DFT results

Ge4SSe2SnTe2 [No. 6] / GGA-PBEsol / energy of mixing from SnGe4SSe4 and SnGe4STe4 in the R3m structure: 16.62 meV/atom
C2MnO6 [No. 148], nanosheet, 4 layers / r2SCAN+rVV10 / electron affinity: 5.7 eV
V2TiO5 (vanadium titanium oxide) [No. 63], (001) face, 9.7 Å film / HSE / electron affinity: 2.9 eV
Zr-Co-Cu compound Zr3Co2Cu3 [No. 189], (10-10) face, 5.7 Å film / LDA (remark: doubtful: it includes the strain energy of another functional's geometry) / surface energy: 2.5 J/m²